Calculated properties

At the HSE06-D3(BJ)//r²SCAN+rVV10 level, the reaction O-Al(OMe)2* + H2O → O-Al(OH)(OMe)* + MeOH (co-reactant's ligand exchange; following O-H* + Al(OMe)3 → O-Al(OMe)2* + MeOH; the grafted Al is bonded to one O and one OH of the surface) on α-cristobalite SiO2(101) surface with 4.9 single silanol groups/nm² (1.63 nm² supercell) (remark: not checked against measurements) shows an adsorption energy before reaction (negative if bound) of -0.98 eV, a reaction energy (from the separated reactants to the separated products) of 1.05 eV, a reaction energy (from the separated reactants to the separated products, at the best site found) of 0.00 eV, a reaction energy (from the separated reactants to the adsorbed products, before desorption) of -0.75 eV and a desorption energy of the gaseous product of 1.80 eV.

According to r²SCAN+rVV10, the etch step (*Ge)GeH3 + HF(g) → *GeH + GeH3F(g) (HF breaking the last Ge-Ge back bond) on hydrogen-terminated germanium (111) with one Ge-H bond per top-layer atom (1.25 nm² surface cell) (remark: not checked against measurements) has an adsorption energy before reaction (negative if bound) of -0.18 eV, a reaction energy (from the separated reactants to the separated products) of 0.11 eV, a reaction energy (from the separated reactants to the adsorbed products, before desorption) of -0.05 eV and a desorption energy of the gaseous product of 0.16 eV.

At the r²SCAN+rVV10 level, the etch step F2(g) → 2 F (together on the site's own Sn), with the surface's Si-Sn parted, and Si-F formed, and Sn-F parted (the first reaction of F2 near the Sn-Si dimer bond of (*Si)2(*SiF)SnF; Sn in place of the reacting Si atom) on Si(100)-(2×1), with one F on each dimer atom (1.18 nm² cell) (remark: not checked against measurements) shows an adsorption energy before reaction (negative if bound) of -0.21 eV and a reaction energy (from the separated reactants to the product) of -6.51 eV.

At the HSE06-D3(BJ)//r²SCAN+rVV10 level, the reaction N-AlMeCl* + N2H4 → N-AlCl(NHNH2)* + CH4 (co-reactant's ligand exchange; following N-H* + AlMe2Cl → N-AlMeCl* + CH4; the grafted Al is bonded to one N and two NH2 of the surface) on β-Si3N4(0001) with 6.0 NH2 and 6.0 NH per nm² (1.50 nm² cell) (remark: not checked against measurements) shows an adsorption energy before reaction (negative if bound) of -0.54 eV, a reaction energy (from the separated reactants to the separated products) of -0.66 eV, a reaction energy (from the separated reactants to the separated products, at the best site found) of -0.99 eV, a reaction energy (from the separated reactants to the adsorbed products, before desorption) of -0.83 eV and a desorption energy of the gaseous product of 0.17 eV.